Task: estimate the r2SCAN with HSE06 band edges result for the point defect Zr(Sm) in Pb2SmAl3O8 (Pn-3m, cubic) (remark: further charges may be stable; The perfect crystal gains by a distortion that a defect or a carrier set off in another calculation, so it is probably unstable at 0 K, and these numbers are for the undistorted form).
Answer: zero-phonon line for hole capture in charge state 0 3.46 eV, relaxation energy for hole capture in charge state 0 1.04 eV, average phonon energy ⟨ħω⟩ for hole trapping at a defect of charge 0 38 meV, lower-bound Huang-Rhys factor for capture of a hole by the defect with charge 0 27.6, classical energy barrier for hole capture by multiphonon emission at charge 0 1.41 eV and photoluminescence peak energy for radiative recombination of a valence-band hole with the defect in charge state 0 2.42 eV

Task: estimate the r2SCAN meta-GGA result for diffusion of interstitial Sb in lithium tantalate (LiTaO3) (R3c, rhombohedral) (rhombohedral, q = +3).
Answer: (0 0 1) in-plane migration barrier 4.33 eV and Em (3D, upper bound) 4.51 eV

Q: What does r2SCAN with HSE06 band edges give for the point defect S(i) in Ga5As3S3 (Pmm2, orthorhombic) (remark: further charges may be stable)?
A: The ε(0/2−) − Ev is 1.54 eV and the Ec − ε(0/2−) is 0.17 eV.

Task: estimate the r2SCAN+rVV10 with HSE06 band edges result for S vacancy in RbKS (Pnma) (remark: further charges may be stable).
Answer: no-phonon line energy for electron trapping by the defect in charge state +2 2.28 eV, relaxation energy for electron capture in charge state +2 0.52 eV, average phonon energy ⟨ħω⟩ for electron trapping at a defect of charge +2 18 meV, lower limit on the Huang–Rhys factor for electron capture by a center of charge +2 29.3, classical energy barrier to non-radiative electron capture by the defect in charge state +2 1.50 eV and luminescence band maximum for radiative capture of an electron by the defect with charge +2 1.77 eV

Q: What does r2SCAN meta-GGA give for the neutral point defect V(Sn) in quasi-skutterudite Sr3Ir4Sn13 (site 2a at 0 0 0, Sn-rich) (remark: Another defect let the crystal relax to a form that is 3 meV per atom lower, so the crystal may be unstable, though in a metal so small a gain may come from the sampling of k-points)?
A: The ΔEf is -0.02 eV.

Task: estimate the r2SCAN meta-GGA result for the (001) surface of SmAsS (Pnma) (ending in SmS over As).
Answer: mean in-plane tensile surface stress 1.1 N/m

Q: What does r2SCAN+rVV10 with HSE06 band edges give for the point defect V(F) in barium hexafluoroantimonate (BaSb2F12) (P-1, triclinic) (site 2i at 0.46 0.78 0.09) (remark: further charges may be stable)?
A: The emission FWHM at 300 K for hole capture in charge state 0 is 0.90 eV.

Task: estimate the r2SCAN meta-GGA result for a neutral Al vacancy in ScTi2Al5 (I4/mmm) (site 2b at 0 0 0.5, Al-rich).
Answer: ΔEf without atomic relaxation 1.89 eV and net moment change 0.0 Bohr magnetons

Task: estimate the r2SCAN meta-GGA result for YNiGe3(131) (Cmmm, orthorhombic) (NiGe3 termination above 2 Y).
Answer: vacuum work function 4.05 eV

Task: estimate the HSE06 hybrid DFT result for the Au(Si)–N(Si) center in silicon (Si) (remark: shallow levels aren't counted).
Answer: maximum stable charge 1 e and lowest stable charge state -1 e

Task: estimate the r2SCAN meta-GGA result for orthorhombic MnCoGe(001) (Mn termination above Ge).
Answer: magnetic moment within the atomic spheres of the uppermost Mn atoms 3.89 Bohr magnetons and magnetic moment within the atomic spheres of the uppermost Co atoms 1.49 Bohr magnetons

Task: estimate the r2SCAN meta-GGA result for the (10-1) surface of Gd2SiO5 (P21/c) (ending in O over 2 O).
Answer: surface energy γ 0.88 J m-2

Task: estimate the DD-RSH-CAM result for the point defect V(S) in niobium trisulfide-I (P-1, triclinic) (site 2i at 0.38 0.38 0.19).
Answer: ε(2+/+) − Ev 0.26 eV, Ec − ε(2+/+) 0.84 eV, ε(+/0) − Ev 0.28 eV and Ec − ε(+/0) 0.83 eV

Task: estimate the r2SCAN with HSE06 band edges result for the point defect Zr(Y) in Ba2Y(CO3)2F3 (Pbcn, orthorhombic) (in the growth that favours it most).
Answer: formation energy with the Fermi level at midgap 0.62 eV

Task: estimate the HSE06 hybrid DFT result for the point defect Li(Cd) in ordered Cd0.5Zn0.5GeP2 (I-4, tetragonal).
Answer: ε(0/−) − Ev 0.03 eV and Ec − ε(0/−) 1.82 eV

Q: What does r2SCAN meta-GGA give for the (100) surface plane of magnesium hydroxyfluoride (Mg(OH)F) (Pnma, orthorhombic) (F termination above Mg, from the bulk band edges)?
A: The IP is 7.51 eV.